Calculated properties

At the r2SCAN+rVV10 level, non-polar orthorhombic (Pbcn) HfO2 (clamped to the polar phase's (001) plane at -2% biaxial strain, in its own lowest orientation) shows a mean Bader charge of Hf of 2.74 e and a mean Bader charge of O of -1.37 e.